[r2SCAN+U] CoBeF₄ (space group Cmcm): ΔEf = -2.91 eV atom⁻¹
[r²SCAN] CuNb4N5 (space group P-6m2): ΔEf = -0.94 eV atom⁻¹
[r2SCAN+U] manganese(II) metasilicate (space group C2/c): ΔEf = -2.71 eV atom⁻¹; vs lab value: MnSiO3 (P-1): formation enthalpy = -1320.9 kJ/mol (298 K)
[r2SCAN+rVV10] NaC4Bi2 (space group P21/m): ΔEf = -0.02 eV atom⁻¹
[r2SCAN+rVV10] Bi₂CdCs₄ (space group P4₂/mnm): ΔEf = -0.43 eV atom⁻¹
[r²SCAN] Sn₄PdK₄ (space group I4̄): ΔEf = -0.35 eV atom⁻¹
[r²SCAN] Na₄Sr₂O₉P₂ (space group I4/mmm): ΔEf = -2.58 eV atom⁻¹
[r²SCAN] VFeCs₂O₅ (space group Imma): ΔEf = -2.22 eV atom⁻¹
[HSEsol] Cu2Mg2Se2S (space group R3m): ΔEf = -0.90 eV atom⁻¹
[PBE] Mg₂RbIO₆ (space group P3̄1m): ΔEf = -1.57 eV atom⁻¹
[HSE06+D3] Cr₆Al₇Cu₇Se₂₀ (space group C2): ΔEf = -0.71 eV atom⁻¹
[PBE] EuNi2Ru2B4 (space group P42): ΔEf = -0.41 eV atom⁻¹
[PBEsol] manganese metatitanate (space group R3c): ΔEf = -2.40 eV atom⁻¹; vs lab value: MnTiO3 (R-3): formation enthalpy = -1358.5 kJ/mol (298 K)
[PBEsol] Mg4ReN5 (space group I4): ΔEf = -0.69 eV atom⁻¹
[r2SCAN+U] V₄Mn₂O₁₃ (space group C2/m): ΔEf = -2.21 eV atom⁻¹
[r2SCAN+U] Na2NiTiO4 (space group P2/c): ΔEf = -2.31 eV atom⁻¹
[r2SCAN+U] TiFe₃O₆ (space group P1̄): ΔEf = -2.07 eV atom⁻¹
[r²SCAN] LuHfF7 (space group Imm2): ΔEf = -4.16 eV atom⁻¹
[r²SCAN] Ni₃Hf₂Si₄ (space group Cmce): ΔEf = -0.76 eV atom⁻¹
[r²SCAN] LaMnZn (space group P4/nmm): ΔEf = -0.16 eV atom⁻¹
[r²SCAN] VMgAgF₆ (space group Imma): ΔEf = -2.97 eV atom⁻¹
[r2SCAN+rVV10] NaLiBe3O4 (space group P-6m2): ΔEf = -2.38 eV atom⁻¹
[r²SCAN] CaPt3S4 (space group Pm-3n): ΔEf = -0.95 eV atom⁻¹
[r2SCAN+rVV10] BaCdSn2Se6 (space group P1): ΔEf = -0.87 eV atom⁻¹